First-principles data

| Compound | Symmetry | Case | Functional | Work function [eV] |
|---|---|---|---|---|
| Ga₂Fe₃(101̄1) slab | R3̄m | - | r²SCAN | 4.41 |
| C54 TiGe2 | Fddd | (101) surface | r2SCAN+rVV10 | 4.37 |
| ZnTiHfN(010) slab | Cmcm | - | r²SCAN | 4.78 |
| Al₇Cu₂Y₃(022̄1) slab | R3̄m | - | r²SCAN | 3.86 |
| Zr₄HfO(301) slab | C2/c | - | r²SCAN | 3.12 |
| C15 YIr2 | Fd-3m | (311) surface | r²SCAN | 3.97 |
| Ni5Pt2 | C2/m | (001) surface | r²SCAN | 4.82 |
| PdSc₂Ge(100) slab | P2₁/m | - | r²SCAN | 3.41 |
| NiTmSi₂(131) slab | Cmcm | non-spin-polarized | r²SCAN | 4.15 |
| Pd₁₃S₂(103) slab | P1̄ | - | RPBE | 4.78 |
| LuScRu2 | Fm-3m | (311) surface | r²SCAN | 3.37 |
| MgSc₂O(101̄3) slab | P6₃/mmc | - | r²SCAN | 3.45 |
| InPr₂Te(010) slab | Cmcm | - | r2SCAN+rVV10 | 3.50 |
| NiNdGe₂(131) slab | Cmcm | non-spin-polarized | r²SCAN | 3.92 |
| Sn₂InFe₃(0001) slab | P6/mmm | - | r²SCAN | 4.79 |
| GaTi₄N₂(202̄1) slab | P6₃/mmc | - | r²SCAN | 3.74 |